Calculated properties

When Sr₉P₅N (Cm, No. 8) is calculated with HSE06 hybrid DFT, the mean atomic volume is 31 Å³ per atom.

We ran PET-OMat-S (machine-learned potential) on GaPdCaSr (Amm2, No. 38) and found that its mean atomic volume is 28 Å³ per atom.